At the r2SCAN level, H diffusing interstitially in CoSi2 (cobalt disilicide) [Fm-3m] (at the top of the highest barrier on the 3D diffusion pathway, 2 Co and 2 Si neighboring H) shows an energy ħω of the lower of the two H modes transverse to the diffusion path (frozen lattice) of 116 meV and a higher H vibrational frequency ħω normal to the jump path in a rigid host lattice of 227 meV.
According to r2SCAN, H trapped at a vacancy of B in HfB2 (hafnium diboride) [P6/mmm] (hydrogen with 1 B in its first coordination shell) has a H LVM energy (lowest of 3 modes, fixed host) of 40 meV, a H vibrational energy ħω (middle of three modes, frozen host lattice) of 89 meV and a highest vibrational mode energy ħω of H (host atoms fixed) of 240 meV.